DFT results

C2Ge2PbSi3 (P-4m2, No. 115), lattice fixed to that of SnSi3C2Ge2; mTASK; DOS within ~0.2 eV of EF: 0.148 states/eV per atom
Cr2GeMnSe6 (R3, No. 146); rSCAN; DOS within ~0.2 eV of EF: 0.391 states/eV per atom; spin polarization around the Fermi energy: 36.86 %; largest local magnetic moment (spin contribution): 3.955 Bohr magnetons
Ir6NbTa (P-6m2, No. 187), (0001) in-plane biaxial strain of +1.5%; LDA; DOS within ~0.2 eV of EF: 0.386 states/eV per atom
L21 Co2MnSi, (001) in-plane biaxial strain of -1.2%; TM; DOS within ~0.2 eV of EF: 0.308 states/eV per atom; Fermi velocity averaged over the Fermi surface: 5.046 10⁵ m/s; spin polarization around the Fermi energy: 100 %; largest local magnetic moment (spin contribution): 2.954 Bohr magnetons; elastic strain energy: 3.980 meV atom⁻¹; mean in-plane stress σ∥ (positive = tensile): -4.231 GPa; vs experimental value: unstrained Co2MnSi (L21, Fm-3m): ordered moment 3.6 μB (for Mn)
Al2C2Ta (P63/mmc, No. 194); PBEsol; DOS within ~0.2 eV of EF: 0.244 states/eV per atom
BIn3P4 (R3m, No. 160); LDA; DOS within ~0.2 eV of EF: 0.033 states/eV per atom
ZrPd5Ag2 (I4/mmm); r²SCAN; DOS within ~0.2 eV of EF: 0.331 states/eV per atom
Cu2Li2Pd (R-3m, No. 166); GAM; DOS within ~0.2 eV of EF: 0.272 states/eV per atom
Fe2MnTa3 (P4/mmm, No. 123); r²SCAN (remark: doubtful); DOS within ~0.2 eV of EF: 0.505 states/eV per atom; largest local magnetic moment (spin contribution): 1.612 Bohr magnetons
WTa2VC3 (R3m); PBEsol; DOS within ~0.2 eV of EF: 0.427 states/eV per atom
HfZr4C4P (I4/mmm); N12; DOS within ~0.2 eV of EF: 0.206 states/eV per atom
Au4Ca3Sc (P4/mmm, No. 123); PBEsol; DOS within ~0.2 eV of EF: 0.700 states/eV per atom
PdSi2Zr2 (Immm, No. 71); PBEsol (remark: doubtful: the average over energy may be far from the value at the Fermi level itself, and can even change the other way); DOS within ~0.2 eV of EF: 0.625 states/eV per atom
Al5Cu3NiPt (P4mm, No. 99); PBEsol; DOS within ~0.2 eV of EF: 0.228 states/eV per atom
NiTaTi2 (P4/mmm, No. 123); r²SCAN; DOS within ~0.2 eV of EF: 0.802 states/eV per atom; Fermi velocity averaged over the Fermi surface: 2.708 10⁵ m/s
Cr2Hf5N3 (R-3m, No. 166); PBEsol; DOS within ~0.2 eV of EF: 0.510 states/eV per atom; spin polarization around the Fermi energy: 15.39 %; largest local magnetic moment (spin contribution): 2.124 Bohr magnetons